[r²SCAN on PBEsol geometries] Ru (ruthenium metal) [P6₃/mmc], edge dislocation with b = 1/3⟨11-20⟩ and a prismatic glide plane, 1/3⟨11-20⟩ dislocation on (1-100), line parallel to [0001], dipole separation 21 Å under periodic boundary conditions (remark: not checked against measurements): E/L (core + elastic) = 2.177 eV/Å
[r²SCAN] amorphous gallium-zinc oxide (1:1 Ga:Zn), H atom (neighbours Ga at 1.60 Å (which has 3 O), Zn at 2.03 Å (4 O); nearest O at 2.52 and 2.71 Å) at an O vacancy holding one H (charge 0; as H on metal; the missing O was bonded to 2 Ga and 1 Zn; nearest metals Zn at 1.9 Å, Ga at 1.9 Å, Ga at 2.3 Å, Zn at 3.3 Å and Ga at 3.3 Å) (remark: not checked against measurements; a learned potential made the glass; this form is never the stable one in HSE06): Fermi contact term of the ¹H hyperfine interaction = 12.1 MHz, ¹H hyperfine coupling tensor principal component (smallest in magnitude) = 10.9 MHz, principal value of A(¹H) with the second-largest magnitude = 11.6 MHz, largest-magnitude eigenvalue of the ¹H hyperfine matrix = 13.9 MHz
[rev-vdW-DF2] the reaction CH2* → CH* + H* on Si-terminated NiSi2(111) (remark: this method missed its lab check): activation energy from the adsorbed reactant = 1.53 eV
[DFT-LDA] Mg-substituted Pbca Hf₀.₅Zr₀.₅O₂ (antipolar orthorhombic), Mg/(all cations) = 3.12%, compensating O vacancy site fraction = 1.56%, ε_xx = ε_yy = +3% referred to the polar phase's (111) plane, this phase's own lowest-energy orientation, one SQS realization, Zr₁₆Hf₁₅MgO₆₃ (remark: not checked against measurements): shortest pseudocubic lattice parameter = 5.047 Å, intermediate edge length of the pseudocubic cell = 5.077 Å, longest pseudocubic lattice parameter = 5.259 Å
[r²SCAN on HSE06 geometries] diamond cubic silicon, Pd-H pair (Pd_Si–Hᵢ), charge 0, spin 1/2, about C1 symmetry, nucleus: Si with 3 Si at 2.33 to 2.37 Å, 1 Pd at 2.41 Å and 1 H at 2.57 Å, with the most spin (remark: the isotropic part lacks core polarization): Si-29 contact hyperfine constant = -142 MHz, b(²⁹Si) (A∥ = a + 2b) = -27.8 MHz
[ωB97M-V/C-PCM//B3LYP-D4] the aqueous cleavage of the Si-O bond of SiH2(OSiH3)-OSiH3 (a cluster model of hydrogen silsesquioxane) by acid hydrolysis with H3O⁺, 3 further explicit waters, etchant at 1 mol/L, associative path (remark: this method missed its lab check; probably too high, as the hydronium must stay beside the bond): effective activation Gibbs energy at 25 °C (maximum rise above the lowest preceding minimum, reactants included) = 81.4 kJ mol⁻¹, log10 of the reaction rate per bond in 1/s from the Eyring equation at 25 °C with 1 M etchant = -1.5
[GGA-PBEsol] a single Ir adatom on chlorinated monoclinic HfO2(-111), with 2.3 terminal Cl and 6.9 bridging Cl per nm², including any reaction with the surface (remark: the same calculation in r2SCAN+rVV10 missed its lab check; it reacts with the surface, and a lower structure may well be missing): energy gain on adsorption of an isolated atom, E(slab) + E(free atom) − E(adatom/slab) = 4.93 eV
[rev-vdW-DF2] the reaction AlH2F* → AlH2* + F* on Al-terminated Al3Ti(110) (remark: this method puts whole depositions too far uphill): reaction energy with each species adsorbed separately = 0.42 eV
[ωB97M-V/SMD//B3LYP-D4 with no outer waters and a literature proton hydration energy] aqueous equilibrium [In(C10H12N2O8)(H2O)2]⁻ ⇌ [In(C10H12N2O8)(OH)]²⁻ + H2O + H⁺, ligand, in any protonation state: ethylenediaminetetraacetate (remark: this method missed its lab check; the method's mean absolute error on like measurements is 4.1 log units): dissociation constant (pKa, 25 °C) = 6.4, ΔG° of reaction at 25 °C = 36.3 kJ mol⁻¹
[PBEsol on HSE06 geometries] low quartz (silicon dioxide), B-H pair (B_Si–Hᵢ), charge +1, spin 1/2, about C1 symmetry, nucleus: Si with 4 O at 1.60 to 1.65 Å, 3.39 Å from the atom with the most spin (remark: HSE06, which gave the structure, may spread the hole too far; the isotropic part lacks core polarization): Si-29 contact hyperfine constant = 9.27 MHz, b(²⁹Si) (A∥ = a + 2b) = -0.52 MHz
[HISS] Si dangling-bond centre with three Si neighbours near the interface of SiO₂ and Si₀.₇₅Ge₀.₂₅(001) strained to Si, 0.8 Å into the Si0.75Ge0.25 from interface 2, total charge 0, reaction: Si• + H2 → Si-H + H (remark: one path at one site in one model; the released atom ends up bonded, not free; an end point may not be fully relaxed; the path dips below its end; the same calculation in HSE06 missed its lab check): E_FS − E(DB⁰) − E(H₂, gas) = 0.56 eV
[r²SCAN] interstitial K atom in a-SiO₂ with an OH:Si ratio of 1:6, total charge +1, E_F halfway between the band edges, sample mean over cells with the metal at each cell's lowest-energy site (remark: not checked against measurements; the glass is a bond-switching model): solution energy with bulk potassium as the reference state = -2.73 eV, solution energy with a gas-phase K atom as reference = -3.57 eV
[GGA-PBEsol] wurtzite-type AlN with zinc substituted on 25% and tin on 25% of the cation sites, zero pressure, one Al₂₄Zn₁₂Sn₁₂N₄₈ SQS, single-domain state (remark: not checked against measurements; the gap is narrow, which makes responses unsure): C11 = 289 GPa, C12 = 119 GPa, C13 = 97 GPa, C33 = 302 GPa, C44 = 75 GPa
[r²SCAN+rVV10] polar orthorhombic (Pca21) Hf0.5Zr0.5O2 with Al on 6.25% of the cation sites and compensating vacancies on 1.56% of the O sites, stress-free, one quasi-random Hf15Zr15Al2O63 cell, uniform polarization reversal through the tetragonal structure (remark: not checked against measurements; the tetragonal structure is distorted): energy barrier for polarization reversal = 49.2 meV per formula unit, ΔE between final and initial polarization states, E_final − E_initial, with dopants kept on their original sites = 37.9 meV per formula unit, c-axis spontaneous polarization, half the polarization change on switching = 43.1 μC/cm²
[r²SCAN] alpha-aluminum oxide [R-3c], Ir replacing Al (Ir_Al), total magnetic moment 2 μB for q = +2 and 1 μB for q = +1: mass-weighted structural difference ΔQ = (Σ m_i ΔR_i²)^½ between charge states +2 and +1 = 0.95 amu^½ Å, maximum ionic displacement between the +2 and +1 charge states = 0.10 Å
[ωB97M-V//ωB97X-D3(BJ)] vapor-phase Mo(CO)₂(NO) splitting into neutral Mo(CO)₂ and NO fragments (remark: not checked against measurements; unsure, as CCSD(T) disagrees; a ground state's spin is unsure): D_0 = 2.45 eV